- CaLa₂Ni₄Ga₂ (space group C2/m), Mn incorporated on the Ni sublattice (4-fold site), 1 out of 12: DFT (PBEsol) energy of substitution 1.24 eV
- Sc3ZrGe2C2 (space group P3m1), Hf substituting for Sc (site 1 of 3), 1 in 12: hybrid DFT (HSE06) energy of substitution -0.43 eV
- Ga4AlAsSb4 (space group R3m), In substituting for Al, 1 in 4: DFT (r2SCAN) energy of substitution 0.25 eV
- W4Ni3 (space group P1), Nb substituting for W (site 2 of 4), 1 in 16: hybrid DFT (HSE06) energy of substitution -0.38 eV
- CrMnPd₆ (space group P4/mmm), Co incorporated on the Cr sublattice, 1 out of 4: N12 (remark: doubtful: it includes the strain energy of another functional's geometry) energy of substitution 0.28 eV
- MgNiP (space group P6₃/mmc), Te incorporated on the P sublattice, 1 out of 8: PET-OMat-S (machine-learned potential) energy of substitution 1.08 eV
- Mo₃Al₈ (space group C2/m), Au incorporated on the Mo sublattice (11-fold site), 1 out of 9: r²SCAN+SOC energy of substitution 1.14 eV
- rock-salt zirconium nitride, O incorporated on the N sublattice, 1 out of 27: r²SCAN+D3(BJ)-ATM energy of substitution -1.42 eV